Simulation summary

We ran mBEEF on CaCd2SbBr3 (P4/mmm) and found that its optical reflectivity at a wavelength of 589 nm is 22.56 %, its index of refraction at 589 nm is 2.508, its imaginary refractive index (589 nm) is 0.805, its index of refraction at 193 nm is 1.602 and its imaginary refractive index (193 nm) is 1.152.
We ran rev-vdW-DF2 on ZrW₂MoSe₃S₅ (Pm) and found that its optical reflectivity at a wavelength of 589 nm is 37.47 %, its index of refraction at 589 nm is 4.020, its index of refraction at 193 nm is 1.816 and its imaginary refractive index (193 nm) is 2.211.
We ran DFT (LDA) on CuAu-ordered CuInS2 (P-4m2) and found that its optical reflectivity at a wavelength of 589 nm is 26.54 %, its index of refraction at 589 nm is 2.833, its imaginary refractive index (589 nm) is 0.856, its index of refraction at 193 nm is 1.894 and its imaginary refractive index (193 nm) is 1.735. In the lab, CuInS2 (chalcopyrite, I-42d) shows a refractive index of 2.6.
We ran DFT-PBEsol on V₃GeO₈ (Immm) and found that its optical reflectivity at a wavelength of 589 nm is 22.63 %, its index of refraction at 589 nm is 2.795, its imaginary refractive index (589 nm) is 0.216, its index of refraction at 193 nm is 2.318 and its imaginary refractive index (193 nm) is 1.325.
When Ta₆OsRu (P4/mmm) is calculated with mBEEF, the optical reflectivity at a wavelength of 589 nm is 56.12 %, the index of refraction at 589 nm is 3.442, the imaginary refractive index (589 nm) is 3.413, the index of refraction at 193 nm is 1.639 and the imaginary refractive index (193 nm) is 3.153.
When ZrNi₂Si₆ (Immm) is calculated with DFT-r2SCAN, the optical reflectivity at a wavelength of 589 nm is 52.52 %, the index of refraction at 589 nm is 3.594, the imaginary refractive index (589 nm) is 3.028, the index of refraction at 193 nm is 1.599 and the imaginary refractive index (193 nm) is 2.746.
We ran DFT-PBEsol on La₂Cu₃ZnSn₄ (P4̄m2) and found that its optical reflectivity at a wavelength of 589 nm is 57.56 %, its index of refraction at 589 nm is 3.289, its imaginary refractive index (589 nm) is 3.550, its index of refraction at 193 nm is 1.000 and its imaginary refractive index (193 nm) is 2.338.
We ran SCAN+rVV10 on MgSc2Si2 (P4/mbm) and found that its optical reflectivity at a wavelength of 589 nm is 53.68 %, its index of refraction at 589 nm is 3.485, its imaginary refractive index (589 nm) is 3.159, its index of refraction at 193 nm is 1.461 and its imaginary refractive index (193 nm) is 2.290.
We ran DFT-r2SCAN on Pt₃Al (P4/mbm) and found that its optical reflectivity at a wavelength of 589 nm is 58.88 %, its index of refraction at 589 nm is 4.259, its imaginary refractive index (589 nm) is 3.711, its index of refraction at 193 nm is 1.802 and its imaginary refractive index (193 nm) is 1.651.
We ran DFT-r2SCAN on O substituting for N (next to 3 In and 1 Sc) in Sc2In3AlN6 (P31m) (5.56% O) and found that its optical reflectivity at a wavelength of 589 nm is 14.91 %, its index of refraction at 589 nm is 2.256, its index of refraction at 193 nm is 2.145 and its imaginary refractive index (193 nm) is 1.793.
When Ta7Ag (Im-3m) is calculated with DFT-PBEsol, the optical reflectivity at a wavelength of 589 nm is 64.36 % and the index of refraction at 193 nm is 1.221.
When CrNi₅C₂N₂ (Cm) is calculated with DFT-PBEsol, the optical reflectivity at a wavelength of 589 nm is 56.80 %, the index of refraction at 589 nm is 2.929, the imaginary refractive index (589 nm) is 3.418, the index of refraction at 193 nm is 1.801 and the imaginary refractive index (193 nm) is 1.905.
When CeGaO₃ (R3̄c) is calculated with DFT-PBEsol, the optical reflectivity at a wavelength of 589 nm is 15.92 %, the index of refraction at 589 nm is 2.328, the imaginary refractive index (589 nm) is 0.025, the index of refraction at 193 nm is 2.677 and the imaginary refractive index (193 nm) is 0.728.
We ran WC on TiCu2Al (Fm-3m) and found that its optical reflectivity at a wavelength of 589 nm is 40.01 %, its index of refraction at 589 nm is 2.900, its imaginary refractive index (589 nm) is 2.031, its index of refraction at 193 nm is 1.291 and its imaginary refractive index (193 nm) is 2.373.
We ran DFT-r2SCAN on substitutional vanadium on the cobalt site in cubic Laves phase NbCo₂ (1 in every 16 substituted) (remark: doubtful: two programs disagree under PBEsol) and found that its optical reflectivity at a wavelength of 589 nm is 59.91 %, its imaginary refractive index (589 nm) is 3.759 and its imaginary refractive index (193 nm) is 2.612.
When V2SeS (Pmc21) is calculated with DFT (LDA), the optical reflectivity at a wavelength of 589 nm is 46.81 %, the index of refraction at 589 nm is 3.316, the imaginary refractive index (589 nm) is 2.512, the index of refraction at 193 nm is 1.671 and the imaginary refractive index (193 nm) is 2.270.